First-principles data

According to r2SCAN, a magnesium-on-aluminum substitution (next to 4 As) in rhombohedral Ga5Al2As6Sb (R3m, #160) (1/6 substitution) has a ΔE_sub of 0.60 eV.
At the HSE06 level, a gallium-on-zinc substitution in orthorhombic Rb2ZnPo2 (Ibam, #72) (1/6 substitution) (remark: doubtful: it includes the strain energy of another functional's geometry) shows a ΔE_sub of 0.89 eV.
According to r2SCAN+SOC, a ruthenium-on-zinc substitution in Ti2ZnN MAX phase (1/8 substitution) (remark: doubtful: it includes the strain energy of another functional's geometry) has a ΔE_sub of 0.32 eV.
According to r2SCAN+D3(BJ), As substituting for Te (site 1 of 7) in Bi3Sb3S2Te7 (P1) (1 in 14) (remark: doubtful: it includes the strain energy of another functional's geometry) has a ΔE_sub of 1.04 eV.
According to rVV10, a tellurium-on-sulfur substitution (site 4 of 6) in trigonal ZrSn4S6Se4 (P3m1, #156) (1/18 substitution) has a ΔE_sub of 0.78 eV.
According to r2SCAN, a cadmium-on-magnesium substitution in hexagonal Mg2Pd3Sn3 (P6_3/mcm, #193) (1/8 substitution) has a ΔE_sub of 0.58 eV.
According to HSE06, an yttrium-on-antimony substitution (6-fold site) in rhombohedral Sb4Te3 (R-3m, #166) (1/16 substitution) has a ΔE_sub of -3.69 eV.
At the PBEsol level, an arsenic-on-tin substitution in monoclinic GeSi3C3Sn (Pm, #6) (1/4 substitution) shows a ΔE_sub of 0.76 eV.
According to r2SCAN, an indium-on-zinc substitution in hexagonal FrZnAs (P-6m2, #187) (1/12 substitution) has a ΔE_sub of 0.79 eV.
At the AM05 level, Hf substituting for Bi in Y2BiO2 (I4/mmm) (1 in 5) (remark: doubtful: it includes the strain energy of another functional's geometry) shows a ΔE_sub of 3.15 eV.
According to r2SCAN, a magnesium-on-titanium substitution in tetragonal TiAgZn6 (P4/mmm, #123) (1/4 substitution) has a ΔE_sub of 1.00 eV.
At the PBEsol level, a lanthanum-on-strontium substitution in triclinic Ba5Sr4Ca4 (P-1, #2) (1/8 substitution) shows a ΔE_sub of 0.55 eV.